Calculated properties

formula	symmetry	system	theory	remark	result
hydroxylated monoclinic ZrO2(-111), with 4.5 bridging OH per nm²	-	surface Zr atom (bonded to 6 O; 1.9 Å below the adsorbate-free surface's top heavy atom) beside the adsorbed product of the step O-H* + (O)2Zr(NMe2)2* → (O)3Zr(NMe2)* + HNMe2 (earlier: Zr(NMe2)4 binds at O-H and loses NMe2 as HNMe2, then the grafted group loses NMe2 as HNMe2 to another O-H), coverage 0.75 per nm²	PBEsol ΔSCF on r2SCAN+rVV10 geometries	its lab check passed, but had no case like this; the product may have lower forms; less sure for a transition metal in a compound	core-level Zr 3d5/2 binding-energy shift (relative to the substrate's own line) -0.05 eV
ordered GeSe0.25S0.75	P-1	hafnium replacing germanium, ordered alloy, Wyckoff position 2i, coordinated by 3 S at an average distance of 2.44 Å	r2SCAN+rVV10	-	Bader charge of the Hf atom (defect charge +2) 2.16 e; Bader charge of the Hf atom (defect charge +1) 1.96 e; Bader charge of the Hf atom (defect charge 0) 1.94 e
IrSi (iridium monosilicide)	Pnma	rhodium diffusing by the vacancy mechanism, replacing iridium, paired with an iridium vacancy, b the shortest and c the longest axis	DFT (r2SCAN)	-	Bader charge of Rh (in the lowest state) -0.78 e; magnetic moment of Rh (in the lowest state) 0 μB; relaxation volume (in the lowest state) -4.7 Å³; shortest Rh-Si distance (in the lowest state) 2.38 Å; shortest Rh-Ir distance (in the lowest state) 2.80 Å
aqueous Si–Si hydrolysis of the silicon model cluster Si(OH)3–SiH(SiH3)2	-	neat H₂O, associative path, 3 added explicit H₂O	ωB97M-V/C-PCM//B3LYP-D4	this method missed its lab check	Gibbs energy of the reactant complex relative to the separated reactants (25 °C) 15.2 kJ/mol; Gibbs energy of the first intermediate relative to the separated reactants (adduct, 25 °C) 59.7 kJ/mol; Gibbs energy of the second transition state relative to the separated reactants (Si-Si breaks and H transfer, 25 °C) 92.4 kJ/mol; Gibbs energy of the second intermediate relative to the separated reactants (with the bond broken and a new group on the center, 25 °C) 61.4 kJ/mol; Gibbs energy of the product complex relative to the separated reactants (25 °C) -87.0 kJ/mol
zinc-blende GaP	F-43m	Te on P's site next to interstitial H, charge 0, C3v symmetry, local vibrational mode: the 2nd highest of 2, a bend or wag of H across its bond to Ga, 2-fold degenerate	PBEsol at r2SCAN's lattice	the cell may be too small	harmonic wavenumber (64-site cell, one k-point) 806 cm-1
cubic scandium oxide	-	pair made of nitrogen replacing oxygen and zirconium replacing scandium, lowest-energy configuration for each charge state	hybrid DFT (HSE06)	its two charges lie on unlike sites or axes; not checked against measurements	transition level above valence band (0/-2) 5.48 eV; pressure coefficient of the transition level's height above the valence band (0/-2) 20 meV/GPa; pressure coefficient of the transition level's depth below the conduction band (0/-2) -12 meV/GPa
RuTi	Pm-3m	Os migration by the vacancy mechanism, on Ti's site, paired with a vacancy of Ti, rich limits set by the pure elements or spontaneous vacancies, ignoring other compounds	optB86b-vdW on r2SCAN geometries	the same calculation in r2SCAN missed its lab check; may not be converged with the cell's size; an upper bound; diffusion in real samples may be far faster	activation energy of diffusion with equilibrium vacancies (Ru-rich) 4.62 eV; activation energy of diffusion with equilibrium vacancies (Ti-rich) 6.15 eV
gas-phase abstraction Cu(P(CH3)3)(acac) + Cl → Cu(P(CH2)(CH3)2)(acac) + HCl	-	acac: acetylacetonate	ωB97X-D3(BJ)	-	reaction entropy at 298 K and 1 bar 18.5 J/(mol K); zero-point contribution to the reaction enthalpy -15.7 kJ/mol
low quartz (silica)	-	pair made of fluorine replacing oxygen and an oxygen-site vacancy, overall spin moment 1 μB when the defect charge is 0, 0 μB when it is -1, metastable arrangement when it is 0	HISS	it has rearranged away from the named sites; one vibration describes it poorly; such values missed their lab check	Huang Rhys factor (charge 0, from the geometry of charge -1) 110; effective phonon energy (charge 0, along the 0/-1 configuration coordinate) 22 meV; Huang Rhys factor (charge -1, from the geometry of charge 0) 92; effective phonon energy (charge -1, along the 0/-1 configuration coordinate) 36 meV; emission width at 0 K (hole capture at charge -1) 0.67 eV
hexagonal La2O3	P-3m1	Zr on La's site next to a vacancy of O, charge +2, spin 1/2, on the O site with 4 La at a mean 2.39 Å, about C3v symmetry, nucleus: La with 7 O at 2.35 to 2.93 Å, 3.82 Å from the atom with the most spin, mean of 6 alike	hybrid DFT (HSE06)	hardly checked against measurements for such a metal; the orbital term is left out, and may be large; the isotropic part lacks core polarization	isotropic ¹³⁹La hyperfine coupling a 10.6 MHz; axial ¹³⁹La hyperfine coupling b (A∥ = a + 2b) 0.27 MHz
SiHCl3 adsorbed on Si-terminated MnP-type RhSi(011) (axes b < a < c) precovered with 3.8 PF3 per nm²	-	surface cell area 1.58 nm²	r2SCAN+rVV10//rev-vdW-DF2	the same calculation in rev-vdW-DF2 missed its lab check on clean surfaces; it binds differently on the clean surface	change in adsorption energy from the clean surface (positive if weaker) 0.09 eV
Na-doped rocksalt Zn0.67Mg0.33O with 8.33% cation substitution and charge-compensating vacancies on 4.17% of the oxygen sites	-	relaxed lattice parameters and positions (zero stress), one Zn28Mg16Na4O46 SQS, no configurational averaging	DFT (LDA)	the same calculation in r2SCAN+rVV10 missed its lab check	energy relative to the wurtzite phase -18.0 meV per formula unit
N2H4(ad) → 2 NH2(ad) on Ru(0001) (CO precoverage: 9.8 nm⁻²)	-	surface cell area 1.02 nm²	harmonic transition-state theory on r2SCAN+rVV10//rev-vdW-DF2	the same calculation in rev-vdW-DF2 missed its lab check on clean surfaces' barriers; any barrier to entering the layer is left out	log10 of the reaction probability per collision from the gas (300 °C, if the layer doesn't block it) 0.0
amorphous multicomponent oxide with In, Ga and Zn cations in a mole ratio of 1:2:1	-	O atom (bonded to 1 In and 2 Ga; 2.23 Å from the defect) at interstitial H (charge -1; as a hydroxyl; nearest metals Ga at 2.4 Å, Ga at 2.5 Å, In at 3.1 Å, Ga at 3.3 Å and Ga at 3.3 Å)	DFT (r2SCAN)	not checked against measurements; a learned potential made the glass; metals trap two of the electrons, and in HSE06 such forms are almost never as stable as charge +1; includes a lasting rearrangement of the glass; without the cell's charged background, about 0.2 eV higher per unit of positive charge; with the core hole its sign may differ	initial-state O 1s binding-energy shift (relative to its element's mean in the defect-free film) 0.34 eV; initial-state O 1s binding-energy shift (relative to the same atom without the defect) 0.13 eV
OH/H-terminated Si(100)-(2×1) (one of each per dimer, all OH on the same side of the dimer row)	-	band of the C-C stretch of CH3 bonded to C (mixed with the rock of CH3 bonded to C; the higher in wavenumber of 2 such; 2 modes per cell) at the reacting site after the step O-H* + Hf(NEtMe)4 → O-Hf(NEtMe)3* + HNEtMe, cell area 1.2 nm²	rev-vdW-DF2	not checked against measurements; the product may have lower forms	infrared intensity (per cell, field normal to the surface) 2.2 km/mol
amorphous In-Ga-Zn oxide (In:Ga:Zn = 1:1:2)	-	O atom (bonded to 1 Ga and 2 Zn; 3.74 Å from the defect) at an O vacancy holding two H (charge +2; as one H on metal and a hydroxyl; the missing O was bonded to 1 Ga and 2 Zn; nearest metals Ga at 1.9 Å, Zn at 2.0 Å, Zn at 2.5 Å, Ga at 3.3 Å and Zn at 3.4 Å)	LAK on r2SCAN geometries	such values missed their lab check; a learned potential made the glass	quadrupole coupling C_Q of ¹⁷O 2.74 MHz
an extra Co atom in amorphous GeS2	-	charge +2, Fermi level at mid-gap, mean over cells' lowest sites	DFT (r2SCAN)	not checked against measurements; a learned potential made the glass; the guest binds to a flaw of the glass in some cells	solution energy (against bulk Co) 1.44 eV; solution energy (against a free Co atom) -3.19 eV
RhAl (rhodium aluminide)	Pm-3m	germanium diffusing by the vacancy mechanism, replacing aluminum, with an aluminum-site vacancy as its partner	DFT (r2SCAN)	not checked against measurements; an upper bound; activation energies built on it missed their lab check	migration barrier (in all three dimensions) 2.33 eV; top of the highest hop in which the guest moves (above the lowest guest-vacancy pair) 1.73 eV
amorphous Ga-Zn-O with Ga:Zn = 5:1	-	O atom (bonded to 3 Ga; to 2 Ga and 1 Zn without the defect; 3.23 Å from the defect) at interstitial H (charge -1; as a hydroxyl; nearest metals Ga at 2.4 Å, Ga at 2.5 Å, Ga at 2.5 Å, Ga at 2.6 Å and Zn at 2.6 Å)	HSE06 on r2SCAN geometries	such values missed their lab check; a learned potential made the glass; metals trap two of the electrons; includes a lasting rearrangement of the glass	quadrupole coupling C_Q of ¹⁷O 5.82 MHz
transition state of the gas-phase reaction MoCp2 + Si(OH)(NH2)3 → MoH(OSi(NH2)3)Cp2	-	singlet path; second reactant: a molecular model of a silanol on nitride; surface modeled: silicon nitride	ωB97X-D3(BJ)	-	magnitude of the imaginary frequency 1332 cm-1; total Hirshfeld charge on the first reactant's atoms 0.14 e
amorphous In-Ga oxide (In:Ga = 2:1)	-	O atom (bonded to 2 In and 2 Ga; 2.64 Å from the defect) at an O vacancy holding one H (charge +1; as H on metal; the missing O was bonded to 2 In and 2 Ga; nearest metals Ga at 2.0 Å, In at 2.0 Å, In at 2.2 Å, Ga at 2.5 Å and Ga at 3.7 Å)	DFT (r2SCAN)	not checked against measurements; a learned potential made the glass; without the cell's charged background, about 0.2 eV higher per unit of positive charge; with the core hole its sign may differ	initial-state O 1s binding-energy shift (relative to its element's mean in the defect-free film) 0.23 eV; initial-state O 1s binding-energy shift (relative to the same atom without the defect) 0.30 eV
oxygen interstitial (O_i) in a-In-Ga-Zn-O with In:Ga:Zn = 4:2:3	-	at a site where it rests at charge 0 as a peroxide ion, with O bonded to In at 2.14 Å, In at 2.25 Å, In at 2.34 Å, and O bonded to In at 2.15 Å, Fermi level at the conduction band minimum, against ½O2	DFT (r2SCAN)	a learned potential made the glass; not checked against measurements, and a related check on crystals missed; one site in one model	formation energy (charge 0) 0.77 eV
gaseous Rh(NH3)	-	name: amminerhodium	CCSD(T)//ωB97X-D3(BJ)	not checked against measurements	anion vertical detachment energy (the anion is in loosely held pieces) 1.31 eV
slab model of the antipolar orthorhombic Pbca Hf0.5Zr0.5O2 (001) surface (free-standing, 6 cation layers)	-	indexed with a 10.0 × 5.2 × 5.1 Å unit cell, Hf and Zr alternating plane by plane, unpassivated faces, 2 Gd at Hf sites plus 1 vacant O site per 53 Å² cell, dopants in the next-to-outermost cation layer	r2SCAN+rVV10	not checked against measurements; includes a lasting rearrangement of the host	mean effective coordination number of Gd 7.85; mean bond length of Gd 2.385 Å; mean Bader charge of Gd 2.13 e; shortest distance from Gd to Gd 4.52 Å; shortest distance from Gd to O vacancy 1.36 Å; mean change in the bond vectors far from the dopants 0.03 Å
hydroxylated wurtzite ZnO(0001), with 5.6 bridging OH per nm²	-	surface Zn atom (bonded to 4 O; 1.3 Å below the adsorbate-free surface's top heavy atom; Zn-O 1.97 to 2.08 Å; one of 2 alike) beside reacted SiH4 (split into SiH3 (on O) and H (on Zn)), coverage 0.92 per nm²	PBEsol ΔSCF on r2SCAN+rVV10 geometries	its lab check passed, but had no case like this; the slab has an unscreened polarization field; the slab's own field lowers the top's lines by roughly 0.2 eV against the substrate's; its calibration, in a metal, may not carry over; other products may be lower	core-level Zn 2p3/2 binding energy (from the vacuum level of the adsorbate-free surface, calibrated to one measured line) 1024.62 eV
amorphous-phase Ni2Si	-	liquid-quenched, ferromagnetic initialisation, clamped nuclei	LDA + Kubo-Greenwood on PBEsol geometries	the same calculation in PBEsol missed its lab check on glasses; a learned potential made the glass	residual resistivity of one spin channel alone (spin parallel to the starting moments) 240 μΩ cm; residual resistivity of one spin channel alone (spin antiparallel to the starting moments) 240 μΩ cm
gaseous SiMe3(acac)	-	name: (acetylacetonato)trimethylsilane	binary-encounter-Bethe (BEB) theory on G0W0 levels//ωB97X-D3(BJ)	not checked against measurements	total electron-impact ionization cross section at 70 eV 28.1 Å²; total electron-impact ionization cross section at 100 eV 27.5 Å²; total electron-impact ionization cross section at 200 eV 22.0 Å²; total electron-impact ionization cross section at 500 eV 12.9 Å²; total electron-impact ionization cross section at 1000 eV 7.85 Å²
amorphous multicomponent oxide with In, Ga and Zn cations in a mole ratio of 1:3:6	-	O atom (bonded to 1 In and 3 Zn; 2.98 Å from the defect) at two interstitial H from a split H2 (charge 0; as one H on metal and a hydroxyl; the metals nearest to either H are Zn at 1.7 Å, Zn at 1.8 Å, Ga at 2.3 Å, Zn at 2.5 Å and In at 2.7 Å)	HSE06 on r2SCAN geometries	such values missed their lab check; a learned potential made the glass	quadrupole coupling C_Q of ¹⁷O -2.60 MHz
Si0.5Ge0.5(100)-2×1 with one H saturating the dangling bond of each dimer atom	-	etch step (*Ge)(*Si)(*SiH)GeH + H2O(g) → (*Ge)(*SiH)GeH(OH) + *SiH (H2O breaking the Ge-Si back bond), Ge site, starting neighbours H 1.54 Å, Si 2.40 Å, Si 2.46 Å, Ge 2.44 Å, the 2.40 Å bond breaks, 1.22 nm² surface cell	rev-vdW-DF2//r2SCAN+rVV10	not checked against measurements; one random arrangement of the alloy	adsorption energy before reaction (negative if bound) -0.22 eV; reaction energy (from the separated reactants to the product) 0.59 eV
[Sr(C2H7O7P2)(H2O)6]+ in water	-	square antiprismatic, singlet, ligand bound by 2 phosphoryl O, protonated at alcohol O and phosphoryl O ×3; ligand, in any protonation state: 1-hydroxyethane-1,1-diphosphonate	ωB97M-V/SMD//B3LYP-D4 with 12 explicit outer waters	-	total intrinsic atomic orbital charge on the outer waters 0.50 e
elementary step CH3C(O)CHCCCH* + O* → CH2C(O)CHCCCH* + OH* on Rh(100)	-	-	RPBE//rev-vdW-DF2	not checked against measurements	reaction energy (each species adsorbed separately) -0.17 eV
amorphous In-Ga-Zn oxide (In:Ga:Zn = 2:1:3)	-	O atom (bonded to 2 In and 2 Zn; 3.03 Å from the defect) at an O vacancy (charge 0; the missing O was bonded to 2 In and 1 Zn; nearest metals Zn at 1.3 Å, In at 2.1 Å, In at 2.2 Å, Ga at 2.9 Å and Ga at 3.0 Å)	DFT (r2SCAN)	not checked against measurements; a learned potential made the glass; with the core hole its sign may differ	initial-state O 1s binding-energy shift (relative to its element's mean in the defect-free film) -0.13 eV; initial-state O 1s binding-energy shift (relative to the same atom without the defect) -0.05 eV